DFT results

Crystal; Space group; Functional; Shear modulus μ [GPa]; E-modulus [GPa]
perovskite EuLiH3; -; r2SCAN; 53; 116
tetragonal ScDySb; P4/nmm; r2SCAN; 47; 117
monoclinic Y5Te7; C2/m; r²SCAN+rVV10; 26; 65
tetragonal Rh4Ru5; I4/mmm; PBEsol; 205; 508
orthorhombic Pt5RbGe2; Immm; r2SCAN; 54; 142
Ta3Nb2B6; Cmmm; r2SCAN; 224; 536
tetragonal Bi3In5; I4/mcm; PBEsol; 6; 18
triclinic In2O5P; P-1; r2SCAN; 52; 133